Compound & Space group & Theory & Result \\
\hline
CuAu5Si & P4/mmm & r2SCAN & mean net atomic charge of Cu from Bader analysis 0.42 e; mean net atomic charge of Au from Bader analysis -0.29 e; mean net atomic charge of Si from Bader analysis 1.04 e \\
titanium selenide Ti$_{13}$Se$_{24}$ & P$\bar{1}$, #2 & r2SCAN & mean net atomic charge of Ti from Bader analysis 1.68 e; mean net atomic charge of Se from Bader analysis -0.91 e \\
Au(AsF$_6$)F & Imma, #74 & r2SCAN & mean net atomic charge of Au from Bader analysis 1.31 e; mean net atomic charge of As from Bader analysis 3.25 e; mean net atomic charge of F from Bader analysis -0.65 e \\
CaLaAsTe & R3m, #160 & r2SCAN+rVV10 & mean net atomic charge of Ca from Bader analysis 1.46 e; mean net atomic charge of La from Bader analysis 1.69 e; mean net atomic charge of As from Bader analysis -1.80 e; mean net atomic charge of Te from Bader analysis -1.36 e \\
C$_8$H$_{20}$N$_6$S$_2$ & Cc, #9 & r2SCAN+rVV10 & mean net atomic charge of C from Bader analysis 0.48 e; mean net atomic charge of H from Bader analysis 0.20 e; mean net atomic charge of N from Bader analysis -1.24 e; mean net atomic charge of S from Bader analysis -0.25 e \\
Y2Pd4CuAs3 & P-4m2 & r2SCAN & mean net atomic charge of Y from Bader analysis 1.82 e; mean net atomic charge of Pd from Bader analysis -0.56 e; mean net atomic charge of Cu from Bader analysis 0.05 e; mean net atomic charge of As from Bader analysis -0.49 e \\
intermetallic MgNiRh$_4$In$_2$ & P4/mmm, #123 & r2SCAN & mean net atomic charge of Mg from Bader analysis 1.61 e; mean net atomic charge of Ni from Bader analysis 0.27 e; mean net atomic charge of Rh from Bader analysis -0.77 e; mean net atomic charge of In from Bader analysis 0.60 e \\
intermetallic Ni$_2$TaSn & P6$_3$/mmc, #194 & r2SCAN & mean net atomic charge of Ni from Bader analysis -0.68 e; mean net atomic charge of Ta from Bader analysis 1.26 e; mean net atomic charge of Sn from Bader analysis 0.10 e \\
Ca2CoNb2O8 & C2/c & r2SCAN+U & mean net atomic charge of Ca from Bader analysis 1.58 e; mean net atomic charge of Co from Bader analysis 1.47 e; mean net atomic charge of Nb from Bader analysis 2.80 e; mean net atomic charge of O from Bader analysis -1.28 e \\
intermetallic SrCo$_2$Ga & P6$_3$/mmc, #194 & r2SCAN & mean net atomic charge of Sr from Bader analysis 1.33 e; mean net atomic charge of Co from Bader analysis -0.50 e; mean net atomic charge of Ga from Bader analysis -0.33 e \\
Na3GaCr2S6 & C2/m & r2SCAN & mean net atomic charge of Na from Bader analysis 0.85 e; mean net atomic charge of Ga from Bader analysis 1.39 e; mean net atomic charge of Cr from Bader analysis 1.44 e; mean net atomic charge of S from Bader analysis -1.14 e \\
yttrium tin selenide Y$_2$SnSe & R$\bar{3}$m, #166 & r2SCAN+rVV10 & mean net atomic charge of Y from Bader analysis 1.70 e; mean net atomic charge of Sn from Bader analysis -1.89 e; mean net atomic charge of Se from Bader analysis -1.51 e \\